DFT results

compound & symmetry & case & theory & remark & overall energy of reaction per atom etched [eV] \\
\hline
bulk Al2O3 & R-3c & etch reaction 1/2 Al2O3(s) + 3 CH3OH(g) → Al(OCH3)3(g) + 1.5 H2O(g) & rev-vdW-DF2//r2SCAN+rVV10 & only r2SCAN+rVV10 has a lab check's verdict & 2.15 \\
HfF₄ bulk & C2/c & etch reaction HfF4(s) + 3 HCOOH(g) → HfF(HCOO)3(g) + 3 HF(g) & r2SCAN+rVV10 & - & 3.10 \\